formula; symmetry; case; theory; result
Ir4Co; I4/m; (110) surface; r2SCAN; surface formation energy 3.1 J/m²
Ti3O3N2; Cmcm; -; HSE06; net spin moment 0.0 μ_B/atom
Ti5Ga3; P63/mcm; -; r2SCAN; "D_calc 5.66 g/cc; formation energy with respect to competing phases 26 meV per atom; cohesive energy E_c 4.47 eV atom⁻¹; N(E_F) 0.47 per eV per atom"
Co5Fe3; Cmmm; -; r2SCAN; "shear modulus 109 GPa; elastic modulus 276 GPa"
Tl2ZrB2O6; R-3m; -; r2SCAN+rVV10; atomic volume 14 Å^3/atom
mitrofanovite Pt3Te4; R-3m; (0001) surface; r2SCAN; COOH adsorption energy (r2SCAN) 0.21 eV
ZrLu2O5; P1; -; r2SCAN; calculated smallest direct gap 3.80 eV
Ir3Mg2Si; R-3m; -; r2SCAN; atomic volume 16 Å^3/atom
Hg2ZnSe3; Cc; interstitial Cl; r2SCAN+rVV10; "ΔV_rel(Cl_i) 30.0 Å³; change in total magnetic moment of the cell on adding one Cl atom 0.00 μ_B"
CuPt-ordered AlGaAs2; R3m; (11-20) surface; r2SCAN+rVV10; "electron affinity E_ea calculated with a semilocal XC functional 3.85 eV; semilocal IP 5.36 eV"
SiPN3; P2_1; -; r2SCAN; formation energy per atom -0.8 eV atom⁻¹
Ag24Mg7TiF48; P-1; -; HSE06; calculated E_g 0.0 eV